Calculated properties

| Formula | Space group | experiment | Method | Remark | Result |
|---|---|---|---|---|---|
| KMnS2 | C2/c | - | r²SCAN | - | distance to the next valence band of its spin 0.28 eV |
| monoclinic ordered LiSn0.5Ge0.5Se2 | Cm | - | r²SCAN+rVV10 | - | volume 24 Å³ per atom |
| monoclinic Ag2BaGeSe2S2 | C2 | - | r²SCAN+rVV10 | - | formation energy -0.9 eV per atom |
| trigonal ZrInKF6 | P-31c | - | r²SCAN | - | mean Bader basin volume (K) 21.3 Å³; mean Bader basin volume (In) 31.8 Å³; mean Bader basin volume (Zr) 9.9 Å³; mean Bader basin volume (F) 17.9 Å³ |
| Ca2ScS3 | P-3m1 | - | r²SCAN | - | formation energy -2.3 eV per atom |
| tetragonal Sn3ZnNi4Y2 | P-4m2 | - | r²SCAN | - | interband ε2 (3 eV) 9.4; interband ε2 (5 eV) 7.5 |
| monoclinic Rh2Zr3Si4 | C2/m | - | r²SCAN | - | field gradient Vzz (Rh) 4.74 ×10²¹ V/m²; field gradient's asymmetry (Rh) 0.67 |
| monoclinic Ag2CeCs2Te4 | C2/m | - | r²SCAN+rVV10 | - | band centre from the valence band top (filled shells, Ce 4f) -0.90 eV; electrons per atom (filled shells, Te 5s) 1.8; band centre from the valence band top (filled shells, Te 5s) -10.69 eV; electrons per atom (filled shells, Te 5p) 4.7; band centre from the valence band top (filled shells, Te 5p) -1.99 eV |
| hexagonal TbCsTe2 | P6_3/mmc | - | HSE | 4f levels left out | calculated least direct gap 2.75 eV; calculated band gap with spin-orbit coupling 1.62 eV; calculated least direct gap with spin-orbit coupling 2.44 eV |
| trigonal CdMgYbP2 | P3m1 | - | r²SCAN | - | electron density of states mass 1.2 m_e; effective density of conduction states at 300 K 3.1e+19 per cm³; distance to the next conduction band 1.21 eV; hole mass 3.8 m_e; hole density of states mass 5.5 m_e; effective density of valence states at 300 K 3.2e+20 per cm³ |
| monoclinic Re3IBr8 | Cm | - | r²SCAN+rVV10 | - | magnetic moment 0.0 μB per atom |
| tetragonal PbTe | I4/mmm | PbTe (halite, Fm-3m): electron mass 0.21 m_e (density-of-states) | r²SCAN+rVV10 | - | electron mass (in the ab plane) 3.1 m_e; electron mass (along c) 0.099 m_e |